compound, system, method, remark, "ZPE correction to E_a,fwd with ordinary hydrogen (protium) [eV]", "ZPE correction to E_a,fwd with D in place of H [eV]", zero-point correction to the reverse barrier with hydrogen [eV], ΔZPE‡_rev (D) [eV], "zero-point energy of the products minus that of the reactants, with hydrogen [eV]", "difference in zero-point energy between products and reactants, with deuterium [eV]"
a Si dangling bond (backed by two Si and one O) near the interface of HfO2/SiO2 on Si(001), "0.6 Å into the Si from interface 1, the upper (001) face of Si against SiO2, total charge +1, reaction: Si-H + H in a bond of the channel → bare Si + H2", r2SCAN, one path at one site in one model; the reactants have a lower arrangement; only H's modes are counted; the same calculation in HSE06 missed its lab check, -0.101, -0.072, -0.001, -0.001, -0.100, -0.071